Simulation summary

| Formula | Space group | Theory | Remark | Result | experiment |
|---|---|---|---|---|---|
| sodium silver aluminum chloride NaAgAl2Cl8 | I-4, no. 82 | r²SCAN+rVV10 | - | theoretical minimum direct energy gap 4.46 eV | - |
| Rb2UTiO6 | P4mm | r2SCAN meta-GGA | - | theoretical minimum direct energy gap 2.04 eV | - |
| TaO(PO4) | Pnma | HSE06 hybrid DFT | - | theoretical minimum direct energy gap 4.60 eV | - |
| NaCuO | Cmme | HSE06 hybrid DFT | - | theoretical minimum direct energy gap 2.59 eV; calculated density 4.11 g/cm3; E_hull (compound itself excluded from the hull) 69 meV per atom | - |
| barium iodide BaI2 | R3m, no. 160 | HSE06 hybrid DFT | - | theoretical minimum direct energy gap 4.21 eV | - |
| rubidium beryllium phosphide Rb4BeP2 | R-3m, no. 166 | HSE06 hybrid DFT | - | theoretical minimum direct energy gap 1.84 eV | - |
| gamma-WO3 | - | HSE06 hybrid DFT | - | theoretical minimum direct energy gap 2.93 eV | smallest direct gap = 3.5 eV (direct optical gap, photoelectrochemical) |
| B1 AgBr | - | HSE06 hybrid DFT | - | theoretical minimum direct energy gap 3.87 eV | AgBr (phase not stated): smallest direct gap = 4.44 eV (4.2 K, exciton peak plus binding energy, optical absorption) |
| Cs2GeBr6 | Fm-3m, no. 225 | HSE06 hybrid DFT | - | theoretical minimum direct energy gap 1.80 eV | - |
| Bi2O2BrCl3 | Cm, no. 8 | r²SCAN+rVV10 | - | theoretical minimum direct energy gap 2.58 eV | - |
| α-Li3BN2 | - | HSE06 hybrid DFT | - | theoretical minimum direct energy gap 5.24 eV | - |
| perovskite HoVO3 | - | r2SCAN meta-GGA | 4f levels left out | theoretical minimum direct energy gap 0.35 eV | - |